Computed values

Q: What does r2SCAN give for a GeNbNi(112) slab (Pnma) (no spin)?
A: The E$_{surf}$ is 2.05 J m-2.

Task: estimate the r2SCAN result for the (010) surface of Sm16AsS15 (Pmmm).
Answer: E$_{surf}$ 0.70 J m-2

Q: What does r2SCAN give for a CrNdO$_{6}$RuSr(110) slab (P2$_{1}$) (remark: may be polar)?
A: The E$_{surf}$ is 1.47 J m-2.

Q: What does r2SCAN+rVV10 give for a CdFr$_{2}$MgNd$_{2}$Po$_{6}$(101) slab (P2$_{1}$/m)?
A: The E$_{surf}$ is 0.34 J m-2.

Q: What does r2SCAN+rVV10 give for the (10-14) surface of PdPb2Se (R-3m)?
A: The E$_{surf}$ is 0.53 J m-2.

Task: estimate the r2SCAN result for a Cu$_{4}$MgY(100) slab (F$\bar{4}$3m).
Answer: E$_{surf}$ 1.48 J m-2

Task: estimate the r2SCAN+rVV10 result for an As$_{2}$Te$_{3}$(0001) slab (P3$_{1}$).
Answer: E$_{surf}$ 0.23 J m-2

Task: estimate the r2SCAN+rVV10 result for an AgAsMo$_{2}$S$_{3}$(101) slab (Pm) (remark: may be polar).
Answer: E$_{surf}$ 1.08 J m-2